Simulation summary

formula & symmetry & system & method & slab thickness between the outermost non-H nuclei [angstrom] & minimum interatomic distance excluding H atoms [angstrom] \\
\hline
2H-SiGe(101̄0) slab & - & d_slab = 13.6 Å, hydrogen termination & DFT-r2SCAN & 11.19 & 2.386 \\
diamond-cubic Ge & Fd-3m & (111) surface, 16.6 Å film, hydrogen-capped & DFT-PBE & 14.02 & 2.482 \\